Pt2AuZn3 (P4/mmm) by HSE06 hybrid DFT -> elastic stiffness constant C33 167.4 GPa, elastic stiffness constant C44 57.42 GPa, polycrystalline Poisson's ratio ν (Hill average) 0.367, longitudinal sound velocity vl (polycrystalline) 3.845 km/s, speed of sound (shear waves, polycrystal) 1.762 km/s, Debye temperature derived from elastic moduli 240.5 K
hexagonal InMoTaC (P-6m2, No. 187) by HSE06 hybrid DFT -> elastic stiffness constant C33 294.1 GPa, elastic stiffness constant C44 107.3 GPa, polycrystalline Poisson's ratio ν (Hill average) 0.271, longitudinal sound velocity vl (polycrystalline) 5.283 km/s, speed of sound (shear waves, polycrystal) 2.962 km/s, Debye temperature derived from elastic moduli 397.7 K
hexagonal InZrTi (P63/mmc, No. 194) by DFT (PBEsol) -> elastic stiffness constant C33 182.0 GPa, elastic stiffness constant C44 57.00 GPa, isotropically averaged Drude plasma energy 3.568 eV, ab-plane unscreened plasma frequency 2.720 eV, Drude ħω_p (c-axis component) 4.836 eV, direction-averaged ρλ 11.77 10⁻¹⁶ Ω m²
trigonal Al2NiAg3La2 (P3m1, No. 156) by DFT (PBEsol) -> elastic stiffness constant C33 82.58 GPa, elastic stiffness constant C44 26.15 GPa, polycrystalline Poisson's ratio ν (Hill average) 0.341, longitudinal sound velocity vl (polycrystalline) 3.991 km/s, speed of sound (shear waves, polycrystal) 1.960 km/s, Debye temperature derived from elastic moduli 237.1 K